{"compound": "ordered Sr0.75Ca0.25Mg", "space_group": "P4/mmm", "method": "DFT-r2SCAN", "ρλ along the worst axis [×10⁻¹⁶ Ω m²]": 15.5}
{"compound": "Hf3ZrSi2", "space_group": "Fmm2", "method": "DFT-r2SCAN", "ρλ along the worst axis [×10⁻¹⁶ Ω m²]": 31.6}
{"compound": "LaNiCu2Al4", "space_group": "R-3m", "method": "DFT-r2SCAN", "ρλ along the worst axis [×10⁻¹⁶ Ω m²]": 32.1}
{"compound": "Po1 Pt2 Se3", "space_group": "C2/m", "method": "r2SCAN+rVV10", "ρλ along the worst axis [×10⁻¹⁶ Ω m²]": 265}
{"compound": "intermetallic La4Mg3In", "space_group": "R-3m", "method": "DFT-r2SCAN", "ρλ along the worst axis [×10⁻¹⁶ Ω m²]": 29.7}
{"compound": "intermetallic Sc3CuSn3", "space_group": "C2/m", "method": "DFT-r2SCAN", "ρλ along the worst axis [×10⁻¹⁶ Ω m²]": 43.2, "spin polarization of the current [%]": 7}
{"compound": "La2Co12As7", "space_group": "P-6", "method": "DFT-r2SCAN", "ρλ along the worst axis [×10⁻¹⁶ Ω m²]": 67.3, "spin polarization of the current [%]": 65}
{"compound": "intermetallic CaLa3", "space_group": "P4/mmm", "method": "DFT-r2SCAN", "ρλ along the worst axis [×10⁻¹⁶ Ω m²]": 32.5}
{"compound": "intermetallic BaSrAuZn", "space_group": "Amm2", "method": "DFT-r2SCAN", "ρλ along the worst axis [×10⁻¹⁶ Ω m²]": 42.4}
{"compound": "intermetallic Ca3AgSn12", "space_group": "P4/mmm", "method": "DFT-r2SCAN", "ρλ along the worst axis [×10⁻¹⁶ Ω m²]": 19.7}
{"compound": "AgAu2", "space_group": "Immm", "method": "DFT-r2SCAN", "ρλ along the worst axis [×10⁻¹⁶ Ω m²]": 10.6}
{"compound": "intermetallic Zr2Pd9Cu", "space_group": "P4/mmm", "method": "DFT-r2SCAN", "ρλ along the worst axis [×10⁻¹⁶ Ω m²]": 40.7}